According to r2SCAN+rVV10, a rearranged form of bare monoclinic ZrO2(001), after replacing 0.9 O per nm² by 2 F each (1.07 nm² cell) (remark: a rebuilt layer, which a real surface needn't reach; from a provisional projection) has a ⟨ICOHP⟩ of F–Zr bonds, added F bound to 2 Zr of -3.39 eV and an avg. F-Zr bond order from ICOBI, added F on 2 Zr of 0.38.